formula & case & functional & remark & result \\
\hline
amorphous Al2O3 with 7.2 OH per nm² & reaction O-H* + B2H6 → O-B2H5* + H2, 1.11 nm² cell & r2SCAN+rVV10 & one patch of a glass that a learned potential made; other bonds change too; the slab has a lower form & d(B–O) of the new bond in the product 1.37 Å \\
amorphous InGaZnO$_{4}$ with an areal OH density of 6.9 groups/nm² & reaction O-BCl2* + H2O → O-BCl(OH)* + HCl (co-reactant's ligand exchange; following O-H* + BCl3 → O-BCl2* + HCl; the grafted B is bonded to one O and one OH of the surface), surface supercell of 1.16 nm² & r2SCAN+rVV10 & one patch of a glass that a learned potential made & d(B-O) of the new bond, product 1.40 Å \\